First-principles data

| compound | case | method | remark | result |
|---|---|---|---|---|
| clean W(110) surface | reaction Hf(NMe2)4 → C8H23HfN4* + H* (by C-H scission; Hf(NMe2)4 = tetrakis(dimethylamido)hafnium) at a full inhibitor layer of 1-hexyne (bound by BuCCH → C6H9* + ½ H2; 5.4 per nm²), less one molecule per cell,, slab cell with a surface area of 1.48 nm² | r2SCAN+rVV10 | - | transition-state C–H distance (reacting atoms) 1.75 Å; transition-state H–W distance (reacting atoms) 2.01 Å; transition-state C–W distance (reacting atoms) 3.30 Å |
| clean Ru(0001) surface | reaction Ru(tmm)(CO)3 → C7H5O3Ru* + H* (by C-H scission; Ru(tmm)(CO)3 = tricarbonyl(trimethylenemethane)ruthenium) at a full inhibitor layer of thiophene (bound by thiophene → C4H4S*; 2.5 per nm²), less one molecule per cell,, slab cell with a surface area of 1.57 nm² | r2SCAN+rVV10 | - | transition-state C–H distance (reacting atoms) 1.56 Å; transition-state H–Ru distance (reacting atoms) 1.63 Å; transition-state C–Ru distance (reacting atoms) 2.05 Å |
| clean Cu(111) surface | reaction Hf(NMe2)4 → C8H23HfN4* + H* (by C-H scission; Hf(NMe2)4 = tetrakis(dimethylamido)hafnium) at a full inhibitor layer of hexafluoroacetylacetone (enol) (bound by Hhfac → C5HO2F6* + ½ H2; 2.7 per nm²), less one molecule per cell,, slab cell with a surface area of 1.48 nm² | r2SCAN+rVV10 | an unconfirmed saddle; the inhibitors move aside, over an unknown barrier | transition-state C–H distance (reacting atoms) 1.63 Å; transition-state H–Cu distance (reacting atoms) 1.85 Å; transition-state C–Cu distance (reacting atoms) 2.98 Å |
| clean Mo(110) surface | reaction Mo(PhEt)2 → C16H19Mo* + H* (by C-H scission; Mo(PhEt)2 = bis(ethylbenzene)molybdenum) at a full inhibitor layer of acetic acid (bound by AcOH → C2H3O* + O* + ½ H2; 3.9 per nm²), slab cell with a surface area of 1.54 nm² | r2SCAN+rVV10 | - | transition-state C–H distance (reacting atoms) 1.67 Å; transition-state H–Mo distance (reacting atoms) 2.00 Å; transition-state C–Mo distance (reacting atoms) 3.03 Å |
| clean Co(0001) surface | reaction Ru(EtCp)2 → C14H17Ru* + H* (by C-H scission; Ru(EtCp)2 = bis(ethylcyclopentadienyl)ruthenium) at a full inhibitor layer of butanal (bound by butanal → C4H7O* + ½ H2; 6.1 per nm²), less one molecule per cell,, slab cell with a surface area of 1.47 nm² | r2SCAN+rVV10 | the reference layer relaxed to a lower form | transition-state C–H distance (reacting atoms) 1.73 Å; transition-state H–Co distance (reacting atoms) 1.60 Å; transition-state C–Co distance (reacting atoms) 2.28 Å |